Computed values

HSE06 on r2SCAN geometries run on In-Ga-Zn oxide (amorphous, 3:1:1 metal atomic ratio), Zn atom (bonded to 4 O; 3.42 Å from the defect) at interstitial H (charge -1; as a hydroxyl; nearest metals In at 2.7 Å, In at 2.8 Å, In at 2.9 Å, Ga at 2.9 Å and Zn at 3.1 Å) (remark: such values missed their lab check; a learned potential made the glass; it may ionize in a larger cell; metals trap two of the electrons, and in HSE06 such forms are almost never as stable as charge +1; includes a lasting rearrangement of the glass) finished: ⁶⁷Zn NQCC (C_Q) = 35.3 MHz
optB88-vdW//rev-vdW-DF2 run on SiH2Cl adsorption on Si-terminated MnP-type RhSi(011), axes ordered b < a < c (remark: the same calculation in rev-vdW-DF2 missed its lab check; some starts fell apart, so it may be short-lived) finished: formation energy taking SiH4(g), HCl(g) and H2(g) as reference states = -2.09 eV
PBE0-D3(BJ) run on gas-phase reaction MoO2(iPr-amd)2 + H2 → MoO2H(iPr-amd) + HiPr-amd, iPr-amd: N,N'-diisopropylacetamidinato (remark: not checked against measurements) finished: molar enthalpy of reaction, Δ_rH_m, at 298 K = 61.1 kJ mol⁻¹, reaction entropy change at 298 K, 1 bar = 113 J/(mol K)
DFT-r2SCAN run on non-crystalline InGaZnO4, O atom (neighbours Ga at 1.90 Å (which has 5 O), Zn at 2.01 Å (5 O), In at 2.12 Å (6 O), Zn at 2.44 Å (4 O), In at 2.64 Å (6 O); 2.62 Å from the defect) at interstitial H (charge -1; as H on metal; nearest metals Zn at 1.6 Å, In at 2.1 Å, Zn at 2.8 Å, In at 3.0 Å and Ga at 3.3 Å) (remark: such values missed their lab check; a learned potential made the glass; usually not the lowest form at this charge; the sign means little, as η is near 1) finished: ¹⁷O quadrupolar coupling constant C_Q = 2.80 MHz, asymmetry parameter of the nuclear quadrupole interaction = 0.98
r2SCAN on HSE06 geometries run on β-Si3N4 [P6_3/m, hexagonal], defect pair of interstitial hydrogen and a titanium dopant on a silicon site (H_i–Ti_Si), charge -2, spin 1/2, about Cs symmetry, nucleus: Si with 4 N at 1.69 to 1.76 Å, 3.28 Å from the atom with the most spin, mean of 2 alike finished: spin density integrated over the atom's Voronoi cell = 0.006 electrons
DFT-r2SCAN run on HfZrO4 [Pc], Ti on Hf's site next to interstitial H, an ordered alloy, in its lowest form at each charge (remark: the supercell may bias an open shell's anisotropy; not checked against measurements) finished: lowest principal elastic dipole moment at charge -2 and EF = Ev (positive sign: defect expands the lattice) = -3.8 eV, intermediate principal value of the elastic dipole tensor (positive = expansive) for charge state -2, Fermi level at the VBM = 6.2 eV, highest elastic dipole principal value for the defect with charge -2, Fermi level at the top of the valence band (expansion positive) = 10.1 eV
transition-state theory with Eckart tunneling on r2SCAN-D4//ωB97X-D3(BJ) run on gas-phase ligand exchange WH2Cp2 + Al(CH3)3 → WH(CH3)Cp2 + AlH(CH3)2 (remark: not checked against measurements) finished: log10 of the bimolecular rate constant in cm³/(molecule·s) at 100 °C (high-pressure limit) = -36.2, log10 of the bimolecular rate constant in cm³/(molecule·s) at 200 °C (high-pressure limit) = -31.8, log10 of the bimolecular rate constant in cm³/(molecule·s) at 300 °C (high-pressure limit) = -29.0, log10 of the bimolecular rate constant in cm³/(molecule·s) at 400 °C (high-pressure limit) = -26.9
optB88-vdW//r2SCAN+rVV10 run on amorphous HfO2 with 6.7 OH per nm², reaction O-H* + HfCp(NMe2)3 → O-Hf(C5H5)(NMe2)2* + HNMe2 (HfCp(NMe2)3 = (cyclopentadienyl)tris(dimethylamido)hafnium) at a full inhibitor layer of 3-hexyne (bound by hexyne + H* → C6H11*; 2.5 per nm²), less one molecule per cell,, 1.19 nm² cell (remark: not checked against measurements; one patch of a glass that a learned potential made) finished: ETS relative to the separated reactants = -0.62 eV, ETS − EIS, with the adsorbed state as initial state (IS) = 0.79 eV, shift of the transition-state energy by the inhibitor, inhibited less uninhibited surface, each at its best site = 1.12 eV
DFT-r2SCAN run on In-Ga-Zn oxide (amorphous, 10:1:1 metal atomic ratio), O atom (bonded to 3 In and 1 Ga; 3.55 Å from the defect) at interstitial H (charge -1; as H on metal; nearest metals In at 1.8 Å, In at 1.9 Å, Ga at 3.1 Å, Ga at 3.3 Å and In at 3.3 Å) (remark: such values missed their lab check; a learned potential made the glass; usually not the lowest form at this charge; includes a lasting rearrangement of the glass) finished: ¹⁷O quadrupolar coupling constant C_Q = -1.90 MHz, asymmetry parameter of the nuclear quadrupole interaction = 0.66
DFT-r2SCAN run on amorphous In2O3, In atom (bonded to 6 O; 3.56 Å from the defect) at interstitial H (charge -1; as a hydroxyl; nearest metals In at 2.3 Å, In at 2.6 Å, In at 2.7 Å, In at 2.8 Å and In at 3.0 Å) (remark: such values missed their lab check, which had only other elements; a learned potential made the glass; it may ionize in a larger cell; metals trap two of the electrons, and in HSE06 such forms are almost never as stable as charge +1; includes a lasting rearrangement of the glass) finished: ¹¹⁵In quadrupolar coupling constant C_Q = 316 MHz, asymmetry parameter of the nuclear quadrupole interaction = 0.25
unimolecular rate theory on ωB97M-V//PBE0-D3(BJ) run on gaseous SiCl2I2, 10 Pa diluted in 100 Pa N2 (remark: this method missed its lab check on main-group rates) finished: log k upper limit (base 10, k in s⁻¹) for total one-step unimolecular decomposition at 100 °C = -23.1, log k upper limit (base 10, k in s⁻¹) for total one-step unimolecular decomposition at 200 °C = -15.2, log k upper limit (base 10, k in s⁻¹) for total one-step unimolecular decomposition at 300 °C = -10.3, log k upper limit (base 10, k in s⁻¹) for total one-step unimolecular decomposition at 400 °C = -6.9, temperature for an upper-limit total one-step unimolecular decomposition rate of 0.01 s⁻¹ = 640 °C
PW6B95-D3(BJ)//ωB97X-D3(BJ) run on reactant complex of the gas-phase insertion Ru(CH3)Cp(CO)2 + SiH2 → Ru(SiH2CH3)Cp(CO)2, calculated as a singlet (remark: not checked against measurements) finished: ΔH(298 K) relative to separated reactants = -69.3 kJ mol⁻¹
ωB97M-V/SMD//B3LYP-D4 with no outer waters run on aqueous conversion of [Al(C2H6O7P2)(H2O)5]⁺ (octahedral, singlet, ligand bound by 1 phosphoryl O, protonated at alcohol O and phosphoryl O ×2) to [Al(C2H6O7P2)(H2O)4]⁺ (octahedral, singlet, ligand bound by 2 phosphoryl O, protonated at alcohol O and phosphoryl O ×2), balanced by liquid water; ligand, in any protonation state: 1-hydroxyethane-1,1-diphosphonate (remark: not checked against measurements) finished: Gibbs energy change under standard-state conditions at 25 °C = -17.1 kJ mol⁻¹
RPBE ΔSCF on r2SCAN+rVV10 geometries run on bare (111)-oriented rhodium surface, N atom (bonded to 2 H and N, and to Rh of the surface; one of 2 alike) of intact adsorbed N2H4, at a coverage of 1.01/nm² finished: N 1s XPS peak position on a Fermi-referenced binding-energy scale calibrated with one measured line = 401.08 eV
RPBE run on C49 TiSi2 [Cmcm] (remark: not checked against measurements) finished: electron-phonon mass enhancement parameter λ = 0.183, λtr (∥ a) = 0.176, b-axis transport EPC constant = 0.185, transport electron-phonon coupling strength λtr for current along c = 0.177, ωln (log-averaged phonon frequency) = 30.5 meV
ωB97M-V//ωB97X-D3(BJ) run on appearance of H⁺ from gaseous GaH2(NH2) under electron impact (co-products: GaH(NH2) + 2 e⁻) (remark: not checked against measurements) finished: thermochemical threshold at 0 K = 16.92 eV
rev-vdW-DF2//r2SCAN+rVV10 run on bare TiN(100), reaction MoCl5 → MoCl4* + Cl* at a full inhibitor layer of CF3COOH (bound by CF3COOH → C2O2F3* + ½ H2; 5.6 per nm²), less one molecule per cell,, 1.78 nm² cell (remark: not checked against measurements) finished: ETS relative to the separated reactants = -0.78 eV, shift of the transition-state energy by the inhibitor, inhibited less uninhibited surface, each at its best site = 4.05 eV, adsorbed-product state energy with respect to the isolated reactants = -0.85 eV
LAK ΔSCF on r2SCAN geometries run on In-Ga-Zn oxide (amorphous, 5:1:3 metal atomic ratio), Zn atom (neighbours O at 1.92, 1.97, 1.98 and 2.17 Å; nearest metal In at 2.91 Å), pristine structure from quench run 4 (remark: not checked against measurements; a learned potential made the glass) finished: Zn 2p binding energy relative to the average for zinc in the defect-free film = 0.58 eV
r2SCAN+rVV10 run on Si(111), with one H on each top Si atom, after replacing 7.8 H per nm² by Cl, reaction H(surface) + 1/2 Cl2(g) → Cl(surface) + 1/2 H2(g), 1.15 nm² cell (remark: this method missed its lab check on metals) finished: avg. reaction energy, zero to current coverage = -1.77 eV
r2SCAN-D4//ωB97X-D3(BJ) run on gas-phase dissociative ionization e⁻ + Si(OMe)2(OiPr) → Si(OMe)2 + OiPr⁺ (rearranged) + 2 e⁻ (remark: not checked against measurements) finished: thermochemical threshold at 0 K = 8.66 eV
r2SCAN+rVV10 run on wurtzite GaN with Sc on 16.7% of the cation sites, with the dopants confined to every second basal plane, stress-free, Ga40Sc8N48 cell finished: average Bader charge of Ga = 1.65 e, average Bader charge of Sc = 1.89 e, average Bader charge of N = -1.69 e
r2SCAN on r2SCAN+rVV10 geometries run on hydroxylated MgO(111) surface with 13.1 bridging OH groups per nm², O atom (in ClMoO2; bonded to Mo; accepting an H bond from O; one of 2 alike) of the adsorbed product of the step O-H* + MoO2Cl2 → O-MoO2Cl* + HCl, at a coverage of 1.09/nm² (remark: the product may have lower forms) finished: Q_Bader of O (ground state) = -0.85 e
r2SCAN+rVV10 run on organosilica glass (SiCOH) with Si:CH3 = 3:2 (model composition Si27C18O45H54), reaction Si-O + HBr → Si-Br + H-O of one molecule with one Si-O bond, site selected as typical, Si–O distance 1.62 Å, first shell of 4 O for the attacked Si and 2 Si for the leaving O, Si–O–Si = 139° (remark: the glass is a bond-switching model) finished: computed band gap Eg at Γ of the pristine host (no molecule present) = 6.23 eV, computed reactant-state energy gap of the cell at the Gamma point (molecule alongside) = 5.91 eV, computed HOMO–LUMO gap of the transition-state cell at Γ = 5.08 eV, computed Eg(Γ) of the product cell = 6.05 eV
r2SCAN ΔSCF run on baddeleyite (ZrO2), chlorine dopant on an oxygen site (Cl_O), charge -1, on the O site with 3 Zr at 2.05 to 2.16 Å, atom: O with 4 Zr at 2.06 to 2.28 Å, 4.4 Å from the defect (remark: such values missed their lab check) finished: O 1s BE shift due to initial-state effects, relative to the same lattice site in the pristine bulk = 0.27 eV